formula, symmetry, case, functional, remark, result
"loss of one H atom from adsorbed CH3CHCH to the Ir(100) surface, leaving CH3CCH* and H*", -, -, RPBE//rev-vdW-DF2, -, activation barrier relative to the adsorbed reactant 0.10 eV
polar orthorhombic (Pca21) Hf0.5Zr0.5O2 with La on 9.38% of the cation sites and V on 9.38% of the cation sites, -, "stress-free, one quasi-random Hf13Zr13La3V3O64 cell, single domain, axis 1 the long one and 3 along the polarization as counted from fluorite", LDA, "not checked against measurements; uncertain, as one strain is very soft; functionals disagree widely", piezoelectric coefficient d33 0.3 pm/V
antimony telluride (Sb2Te3), R-3m, "tetradymite structure, in shear on (0001) along [1-100], other stresses relaxed", r2SCAN+rVV10, -, initial shear modulus 16.4 GPa
a-Ga2O3, -, "O atom (bonded to 3 Ga; 2.56 Å from the defect) (the higher in coupling of 2 such) at an O vacancy holding one H (charge +1; as H on metal; the missing O was bonded to 3 Ga; nearest metals Ga at 1.7 Å, Ga at 2.1 Å, Ga at 2.3 Å, Ga at 3.3 Å and Ga at 3.3 Å)", r2SCAN, such values missed their lab check; a learned potential made the glass, ¹⁷O NMR quadrupolar coupling parameter C_Q 5.57 MHz; asymmetry parameter η of the electric field gradient tensor 0.35